DFT results

## Ga<sub>4</sub>BP<sub>5</sub> (space group I-4m2)
HSE06 results
calculated widest gap near the Fermi level: 1.395 eV
calculated gap between filled and empty levels: 1.395 eV

## U<sub>2</sub>N<sub>3</sub>(0001) slab (space group P-3m1), 11.3 Å slab
MS1 results
magnetic moment: 0.60 μB per atom

## Ba2Se3 (space group P-1)
PBEsol results
calculated smallest direct gap: 1.365 eV

## H<sub>4</sub>CoO<sub>2</sub>Br<sub>2</sub> (space group C2/m), S-for-Br substitution (S<sub>Br</sub>), substituted fraction x = 1/6
PBEsol+SOC results
calculated widest gap near the Fermi level: 0.236 eV
calculated gap between filled and empty levels: 0.236 eV